{"compound": "gas-phase reaction Co(allyl)(CO)3 → Co(CO)3 + allyl", "method": "PBE0-D3(BJ)", "remark": "not checked against measurements", "bond-breaking enthalpy at 298 K [kJ/mol]": 205.0, "molar reaction entropy Δ_rS_m at 298 K and 1 bar [J/(mol K)]": 193}
{"compound": "the gas-phase reaction BMe2(OH) → BMe(OH) + Me", "method": "CCSD(T)//PBE0-D3(BJ)", "remark": "not checked against measurements", "bond-breaking enthalpy at 298 K [kJ/mol]": 428.1}
{"compound": "the gas-phase reaction NbCl5 → NbCl4 + Cl", "method": "ωB97M(2)//PBE0-D3(BJ)", "remark": "not checked against measurements", "bond-breaking enthalpy at 298 K [kJ/mol]": 281.7}
{"compound": "gas-phase reaction AsH3 → AsH2 + H", "method": "PBE0-D3(BJ)", "bond-breaking enthalpy at 298 K [kJ/mol]": 300.9, "molar reaction entropy Δ_rS_m at 298 K and 1 bar [J/(mol K)]": 117}